Simulation summary

## CaCoGe (space group P4/nmm)
PBEsol+DMFT results
largest persistent d-electron local moment in the paramagnet: 0.231 Bohr magnetons
maximum short-time (τ = 0) d-shell moment: 1.407 Bohr magnetons
effective mass enhancement: 1.277

## In7N3As3Sb (space group Imm2)
r²SCAN results
cell parameter a: 4.024 Å
length of lattice vector b: 4.051 Å
c: 39.41 Å
crystallographic density Dx: 6.164 g/cc
mean NN distance: 2.413 Å